Computed values

## GaSb$_{0.625}$As$_{0.375}$/GaSb, strained to GaSb (110)
HSE06 with spin–orbit coupling results
conduction band lineup (GaSb measured from GaSb0.625As0.375): 0.557 eV
valence band lineup (GaSb0.625As0.375 measured from GaSb): -0.0959 eV
calculated band gap of GaSb0.625As0.375: 0.133 eV
calculated band gap of GaSb: 0.593 eV

## Im-3m W(111) on Fm-3m ThO2(111)
r2SCAN+rVV10 results
closest atomic contact across the interface: 2.02 angstrom
interface dipole potential step ΔV: 1.76 eV

## hexagonal Ru(10-10)/hexagonal SrAgP(10-12) interface, coincidence cell 2
r2SCAN+rVV10 with HSE06 band edges results
remark: this method failed a lab check: a barrier's change between two metals on one substrate
n-type Schottky barrier: 0.811 eV
p-type Schottky barrier: 0.131 eV

## 1L TiS$_3$/TiTe$_2$
r2SCAN+rVV10 with HSE06 band edges results
remark: this method failed a lab check: a barrier's change between two contacts, against spectra
n-type Schottky barrier: 0.415 eV
p-type Schottky barrier: 0.700 eV

## Pm-3m BaZrO3(110) on P4mm PbTiO3(100)
r2SCAN+rVV10 results
ideal work of separation (W$_{sep}$): 2.04 J m⁻²
closest atomic contact across the interface: 1.84 angstrom
interface dipole potential step ΔV: 0.328 eV

## bcc Cr(100)/orthorhombic In$_4$Se$_3$(010) interface
r2SCAN+rVV10 with HSE06 band edges results
remark: this method failed a lab check: a barrier's change between two metals on one substrate
n-type Schottky barrier: 0.453 eV
p-type Schottky barrier: 0.170 eV

## hexagonal MoS$_2$(0001)/orthorhombic RbO(011) junction, coincidence cell 2
r2SCAN+rVV10 with HSE06 band edges results
valence band lineup (MoS$_2$ measured from RbO): -0.333 eV
conduction band lineup (MoS$_2$ measured from RbO): -2.39 eV

## cubic SrTiO$_3$(110) grown on orthorhombic ScAlN$_2$(010) [wurtzite (10-10)], coincidence cell 2
r2SCAN+rVV10 results
ideal work of separation (W$_{sep}$): 1.48 J m⁻²
closest atomic contact across the interface: 1.94 angstrom
interface dipole potential step ΔV: 0.479 eV

## orthorhombic YGe(001)/trigonal CaSb$_2$O$_6$(10-12) interface
r2SCAN+rVV10 with HSE06 band edges results
remark: this method failed a lab check: a barrier's change between two metals on one substrate
n-type Schottky barrier: 0.110 eV
p-type Schottky barrier: 4.69 eV

## Sc$_3$AlO$_6$ (R3)
r2SCAN results
bulk modulus B: 198 GPa

## orthorhombic HfGeTe$_4$(010) grown on orthorhombic Ag$_2$O$_3$(110)
r2SCAN+rVV10 results
ideal work of separation (W$_{sep}$): 1.60 J m⁻²
closest atomic contact across the interface: 1.83 angstrom
interface dipole potential step ΔV: -1.66 eV

## cubic RbI(100) grown on monoclinic BiVO$_4$(010)
r2SCAN+rVV10 results
ideal work of separation (W$_{sep}$): 0.497 J m⁻²
closest atomic contact across the interface: 2.91 angstrom
interface dipole potential step ΔV: -1.11 eV

## rhombohedral Al$_2$O$_3$(0001) grown on hexagonal PbI$_2$(0001) [4H polytype]
r2SCAN+rVV10 results
ideal work of separation (W$_{sep}$): 0.364 J m⁻²
closest atomic contact across the interface: 2.97 angstrom
interface dipole potential step ΔV: 1.02 eV

## PbFCl-type NdOCl(001) grown on cubic Si(110), coincidence cell 2
r2SCAN+rVV10 results
ideal work of separation (W$_{sep}$): 0.185 J m⁻²
closest atomic contact across the interface: 3.23 angstrom
interface dipole potential step ΔV: -0.216 eV

## ZnS$_{0.6875}$Se$_{0.0625}$Te$_{0.25}$/Zn$_{0.5}$Mg$_{0.5}$S$_{0.5}$Se$_{0.5}$, strained to ZnS$_{0.6875}$Se$_{0.0625}$Te$_{0.25}$ (001)
HSE06 with spin–orbit coupling results
conduction band lineup (Zn$_{0.5}$Mg$_{0.5}$S$_{0.5}$Se$_{0.5}$ measured from ZnS$_{0.6875}$Se$_{0.0625}$Te$_{0.25}$): 0.0908 eV
valence band lineup (ZnS$_{0.6875}$Se$_{0.0625}$Te$_{0.25}$ measured from Zn$_{0.5}$Mg$_{0.5}$S$_{0.5}$Se$_{0.5}$): 0.862 eV
calculated band gap of ZnS$_{0.6875}$Se$_{0.0625}$Te$_{0.25}$: 2.28 eV
calculated band gap of Zn$_{0.5}$Mg$_{0.5}$S$_{0.5}$Se$_{0.5}$: 3.23 eV

## Ag(001) in contact with Al$_2$O$_3$(0001) (corundum type)
r2SCAN+rVV10 results
remark: this method failed a lab check: a work of adhesion's change between two substrates
separation work: 0.960 J m⁻²
effective work of adhesion min(W$_{sep}$, 2γ_metal): 0.964 J m⁻²
contact angle θ: 105 deg
lab value: Ag on Al2O3 (α): work of adhesion 0.436 J/m² ((0001) face, liquid metal, in Ar + H2, sessile drop contact angle)

## hexagonal Dy(0001) grown on β-Zr$_2$N$_2$S(0001)
r2SCAN+rVV10 results
remark: this method failed a lab check: work of separation
ideal work of separation (W$_{sep}$): 3.61 J m⁻²

## MoSe2 on PtSeS
HSE06 with r2SCAN's spin-orbit shift results
calculated band gap of PtSeS: 2.11 eV
calculated band gap of MoSe$_2$: 1.79 eV

## orthorhombic GeS(100)/orthorhombic LaOS(110) junction
r2SCAN+rVV10 with HSE06 band edges results
valence band lineup (GeS measured from LaOS): -0.496 eV
conduction band lineup (GeS measured from LaOS): -1.32 eV

## Fm-3m Au(110) on Pnma NdScO3(100), fit 2
r2SCAN+rVV10 results
closest atomic contact across the interface: 2.18 angstrom
interface dipole potential step ΔV: 0.820 eV

## P-4m2 AlInAs2(100) [zincblende (110)] on Pnnm OsSb2(010)
r2SCAN+rVV10 with HSE06 band edges results
valence band lineup (AlInAs$_2$ measured from OsSb$_2$): 0.109 eV
conduction band lineup (AlInAs$_2$ measured from OsSb$_2$): 0.623 eV

## cubic SrHg(100)/tetragonal SrO$_2$(001) interface
r2SCAN+rVV10 with HSE06 band edges results
remark: this method failed a lab check: a barrier's change between two metals on one substrate
n-type Schottky barrier: 1.35 eV
p-type Schottky barrier: 3.36 eV

## cubic CsBr(110)/SiO$_2$(100) [I-42d] junction
r2SCAN+rVV10 with HSE06 band edges results
valence band lineup (CsBr measured from SiO$_2$): 2.61 eV
conduction band lineup (CsBr measured from SiO$_2$): 0.351 eV

## In0.1875Al0.8125As0.375Sb0.625/GaAs0.0625Sb0.9375 on GaAs0.0625Sb0.9375(001)
HSE06 with spin–orbit coupling results
conduction band lineup (GaAs$_{0.0625}$Sb$_{0.9375}$ measured from In$_{0.1875}$Al$_{0.8125}$As$_{0.375}$Sb$_{0.625}$): -0.384 eV
valence band lineup (In$_{0.1875}$Al$_{0.8125}$As$_{0.375}$Sb$_{0.625}$ measured from GaAs$_{0.0625}$Sb$_{0.9375}$): -0.522 eV
calculated band gap of In$_{0.1875}$Al$_{0.8125}$As$_{0.375}$Sb$_{0.625}$: 1.47 eV
calculated band gap of GaAs$_{0.0625}$Sb$_{0.9375}$: 0.561 eV